compound	space group	method	result
CsTaCl6	#31	r2SCAN	density 3.24 g/cm³; energy above competing phases 16 meV/atom; cohesive energy 3.90 eV/atom
Fe7NiN2	P4mm	r2SCAN	net magnetic moment 1.99 μB/atom